DFT results

diffusion of the pair of substitutional Ag and a vacancy on Al sites along the Σ5 (310)[001] symmetric tilt grain boundary in CsCl-type IrAl was studied in DFT-PBEsol (remark: not checked against measurements), where its ΔE_seg (reference: same defect in bulk IrAl, negative = segregation favored) equals -0.52 eV.